Calculated properties

amorphous Ga-Zn oxide (Ga:Zn = 1:2), Zn atom (bonded to 4 O; 2.56 Å from the defect) at an O vacancy (charge +2; the missing O was bonded to 1 Ga and 2 Zn; nearest metals Zn at 2.3 Å, Zn at 2.6 Å, Ga at 2.9 Å, Zn at 3.1 Å and Zn at 3.1 Å) / r2SCAN meta-GGA (remark: such values missed their lab check; a learned potential made the glass) / electric quadrupole interaction constant C_Q(⁶⁷Zn) 17.4 MHz / EFG asymmetry parameter η 0.61